Calculated properties

Crystal, System, Theory, Remark, Log10 of the uptake rate on Mo(110) over that on Si3N4 (150 °C), Log10 of the uptake rate on Mo(110) over that on Si3N4 (250 °C), Log10 of the uptake rate on Mo(110) over that on Si3N4 (350 °C)
bare Mo(110) versus amorphous Si3N4 with surface densities of 4.3 nm⁻² NH2 and 4.3 nm⁻² NH, "initial uptake of bis(ethylbenzene)molybdenum after the inhibitor pyridine (100 Pa; a full layer wherever it stays), precursor at 10 Pa", transition-state theory on rev-vdW-DF2//r²SCAN+rVV10 (no better than guessing on published processes), "this method missed its lab check on sticking probabilities; first steps on ideal surfaces, not a film's selectivity; one patch of a glass that a learned potential made; the slab has a lower form; this approach missed its lab check on selectivity; uptake on Mo(110) may be too high; uptake on Si3N4 is rough", 0.3, 0.4, 0.5